- GeNi$_{2}$SiZr$_{2}$ in P4mm, at the lattice parameters of Nb$_{2}$Ni$_{2}$GeSi: DFT-PBEsol resistivity at 300 K 26.0 μΩ cm
- Ge$_{2}$Mo$_{3}$Nb$_{3}$Si in P-62m: DFT-PBEsol resistivity at 300 K 61.4 μΩ cm
- Ir$_{2}$Rh in I4/mmm: DFT-PBEsol resistivity at 300 K 5.1 μΩ cm
- AgHfPdSi$_{2}$ in I-4m2: DFT-PBEsol resistivity at 300 K 26.6 μΩ cm
- MgSr$_{2}$Zn in Fm-3m, at the lattice parameters of MgLa$_{2}$Zn: DFT-PBEsol resistivity at 300 K 26.2 μΩ cm
- Ag$_{2}$InLaSi in I4mm: DFT (r2SCAN) resistivity at 300 K 19.6 μΩ cm
- Mg$_{2}$Ge (magnesium germanide) in P4/nmm: DFT (r2SCAN) resistivity at 300 K 41.8 μΩ cm
- C$_{3}$W$_{4}$ in Cmmm, at the lattice parameters of V$_{4}$C$_{3}$: DFT (r2SCAN) resistivity at 300 K 25.2 μΩ cm
- Ag$_{2}$CaCu$_{2}$ in I4/mmm: DFT (r2SCAN) resistivity at 300 K 7.2 μΩ cm
- Hf4CB3 in P4/mmm: DFT-PBEsol resistivity at 300 K 9.2 μΩ cm
- VZr in P4/nmm: DFT (r2SCAN) resistivity at 300 K 44.9 μΩ cm
- Ir$_{2}$Y$_{2}$Zn in Immm: DFT (r2SCAN) resistivity at 300 K 30.0 μΩ cm